[r2SCAN] Al₃PAs₂ in I4̄m2, (110) plane strained biaxially by +1.6%: min. optical phonon freq. at Γ (imag. as negative) = 102.8 cm^-1, κl,avg (300 K) = 53.78 W/(m K), κph(300 K) perpendicular to the c axis = 59.94 W/(m K), lattice thermal conductivity (κxx + κyy + κzz)/3 at 300 K with one isotope per element = 53.78 W/(m K)
[SevenNet-l3i5 (machine-learned potential)] LaMo2Si2N in I4/mmm: min. optical phonon freq. at Γ (imag. as negative) = -42.65 cm^-1
[HISS] Ca₄Fe in Pm3̄m, at the lattice parameters of Ca₄Pt (remark: doubtful: the run may have ended in a false, metastable or unconverged electronic or spin state): min. optical phonon freq. at Γ (imag. as negative) = 25.64 cm^-1
[PBEsol] BaAs₂Bi in C2/m: min. optical phonon freq. at Γ (imag. as negative) = 27.15 cm^-1
[HSE06] BaCaS₂ in P6₃/mmc: min. optical phonon freq. at Γ (imag. as negative) = 59.18 cm^-1
[PBEsol] MgMnP in P4/nmm: min. optical phonon freq. at Γ (imag. as negative) = 191.4 cm^-1
[PBEsol] In₅AlSb₃As₃ in P3m1: min. optical phonon freq. at Γ (imag. as negative) = 23.81 cm^-1, κl,avg (300 K) = 6.807 W/(m K), κph(300 K) perpendicular to the c axis = 7.755 W/(m K), lattice thermal conductivity (κxx + κyy + κzz)/3 at 300 K with one isotope per element = 6.822 W/(m K)
[PBEsol] GaAlBP₃ in P3m1: min. optical phonon freq. at Γ (imag. as negative) = 80.16 cm^-1
[r2SCAN] YSc₂InN₄ in Cmmm: min. optical phonon freq. at Γ (imag. as negative) = 127.3 cm^-1
[EAM (force field)] CoPdNi₂ in R3m: min. optical phonon freq. at Γ (imag. as negative) = 70.07 cm^-1
[HSE06+D3(BJ)] BiGaO3 in R-3: min. optical phonon freq. at Γ (imag. as negative) = 107.1 cm^-1
[r2SCAN] indium nitride, under uniaxial strain of -2.4% in the [112̄0] direction, other dimensions fixed: min. optical phonon freq. at Γ (imag. as negative) = 82.61 cm^-1
[PBEsol] Ba₂ReH₇ in Cm, (001) plane strained biaxially by +1.6%: min. optical phonon freq. at Γ (imag. as negative) = -66.03 cm^-1, mean high-frequency relative permittivity = 4.689, static refractive index n(0) averaged over directions = 2.165
[HSE06] RePd2 in Cmcm: min. optical phonon freq. at Γ (imag. as negative) = 118.3 cm^-1
[SevenNet-0+D3(BJ) (machine-learned potential)] high-temperature tetragonal niobium oxyphosphate, (100) plane strained biaxially by +1.6%: min. optical phonon freq. at Γ (imag. as negative) = 25.39 cm^-1
[PBEsol] Pt2IBr3 in P1, -1% biaxial strain in the (001) plane: min. optical phonon freq. at Γ (imag. as negative) = 30.15 cm^-1
[r2SCAN] BaSr3H4N4 in Imm2: min. optical phonon freq. at Γ (imag. as negative) = 90.35 cm^-1, mean high-frequency relative permittivity = 4.091, static refractive index n(0) averaged over directions = 2.023
[r2SCAN] HfMoNiSi₂ in I4̄m2: min. optical phonon freq. at Γ (imag. as negative) = 73.38 cm^-1
[PET-OMAD-S (machine-learned potential)] MgTiZr2C in P4/mmm: min. optical phonon freq. at Γ (imag. as negative) = 154.3 cm^-1
[PBEsol] MgYSiGe2 in P3m1: min. optical phonon freq. at Γ (imag. as negative) = 99.99 cm^-1
[r2SCAN] GaAl₃AsSb₃ in R3m, under uniaxial strain of -3% in the [11̄00] direction: min. optical phonon freq. at Γ (imag. as negative) = 41.98 cm^-1
[MACE-MPA-0 (machine-learned potential)] Zn₂SSe in I4̄2d, (110) plane strained biaxially by +0.5%: min. optical phonon freq. at Γ (imag. as negative) = 74.99 cm^-1
[BEEF-vdW] Rh₃Ga₂Al in P4/mmm, at the lattice parameters of Co₃Ga₂Al: min. optical phonon freq. at Γ (imag. as negative) = 128.5 cm^-1
[r2SCAN] Nb₃Mn in Cmmm: min. optical phonon freq. at Γ (imag. as negative) = 113.7 cm^-1